trigonal BaMgAg₂As₂O₈ in P3̄ by HSE06+BSE → n(589 nm) with excitonic effects 1.970
triclinic C₆H₁₁NO₂ in P1̄, +1.5% uniaxial deformation along [010] by HSE06+BSE → n(589 nm) with excitonic effects 1.690